| crystal | space group | case | method | remark | result |
|---|---|---|---|---|---|
| trigonal V2MnPbK2O8 | P-3m1 | - | DFT (PBEsol) | doubtful | reciprocal of the direction-averaged inverse hole effective mass 5.236 m_e |
| PdCo2NiGe4 | Pm | - | DFT (PBEsol) | - | formation energy from the elements -0.36 eV/atom |
| rhombohedral TaAlMg2O6 | R3 | - | HSEsol | - | calculated smallest valence-to-conduction band gap at the same k-point 6.194 eV |
| rhombohedral SnMg4S2Se3 | R-3m | - | DFT (PBEsol) | - | me* 0.31 m_e |
| tetragonal Ga2Al4FeSc2 | I4/mmm | - | DFT (PBEsol) | - | c33 188.2 GPa; c44 32.01 GPa; isotropic Poisson ratio (VRH) 0.278; aggregate compressional wave velocity VP 6.118 km s⁻¹; S-wave velocity of the polycrystalline material 3.391 km s⁻¹; Debye temperature from elastic constants 438.1 K |
| monoclinic C6H4BrNO | P21/c | at 2 GPa | HSE06+D3 | - | calculated smallest valence-to-conduction band gap at the same k-point 4.030 eV; reciprocal of the direction-averaged inverse hole effective mass 3.024 m_e |
| TlSe-type In0.5Ga0.5Se | - | - | PET-OMAD-S (machine-learned potential) | - | formation energy from the elements -0.47 eV/atom |
| tetragonal AlCdPt6 | P4/mmm | - | hybrid DFT (HSE06) | doubtful: it includes the strain energy of another functional's geometry | formation energy from the elements -0.56 eV/atom |
| AlGaN2 | R-3m | - | DFT (PBEsol) | - | total-energy difference E − E(ordered P-3m1) 6.707 meV/atom |
| rhombohedral Sn2Ge2Si3 | R3m | (0001)-plane biaxial strain: -1.6% | DFT (r2SCAN) | - | unit-cell edge length a 4.057 Å; unit-cell parameter c 71.27 Å; ρ_calc 4.580 g/cc; avg. NN distance rNN 2.446 Å; distance from germanium to the closest atom in its first coordination shell 2.376 Å; longest center-to-vertex distance in the Ge coordination polyhedron 2.626 Å |
| tetragonal CClP | I4mm | at 1.5 GPa | rVV10 | doubtful | reciprocal of the direction-averaged inverse hole effective mass 0.959 m_e |
| C4H5NO3 | P212121 | at 4 GPa | MS1 | doubtful | reciprocal of the direction-averaged inverse hole effective mass 7.653 m_e |
| tetragonal Ba5Sb2OS | P4/mmm | - | PBEsol+D3(BJ) | - | reciprocal of the direction-averaged inverse hole effective mass 0.190 m_e |
| tetragonal In4AuY5 | P4/mmm | - | hybrid DFT (HSE06) | - | calculated E_gap 0.00 eV |
| trigonal InCo8Zr3 | P3m1 | spin polarisation off | hybrid DFT (HSE06) | - | electronic DOS in a window of about ±0.4 eV centered on the Fermi energy 0.682 states/eV per atom |
| orthorhombic MgCaSr2Cl8 | Cmmm | (100)-plane biaxial strain: +2% | HSE06+BSE | - | exciton binding energy (lowest direct state) 1.047 eV; n at 589 nm including e–h interaction 1.796 |